DFT results

r2SCAN meta-GGA gives a (111)-oriented SiC surface (space group F-43m, no. 216) (topmost Si atom on the Si-terminated side of a relaxed 20.1 Å thick (1×1) slab, other side C-terminated, cleaved between planes 1.89 Å apart) (remark: may depend on the slab's thickness) an outward displacement from the bulk site of -0.01 Å, a lateral displacement from the bulk site of 0.00 Å, a Bader charge of 2.06 e, a shortest Si-C distance of 1.881 Å and an atomic magnetic moment of 0.27 μB.
r2SCAN meta-GGA predicts that the (111) surface of C (space group Fd-3m) (18.5 Å slab, relaxed in the 1×1 cell, cut between atomic planes 1.54 Å apart, for the C atom 2.00 Å below the outermost atom) has an outward displacement from the bulk site of -0.01 Å, a lateral displacement from the bulk site of 0.00 Å, a Bader charge of -0.01 e, a shortest C-C distance of 1.535 Å and an atomic magnetic moment of 0.14 μB.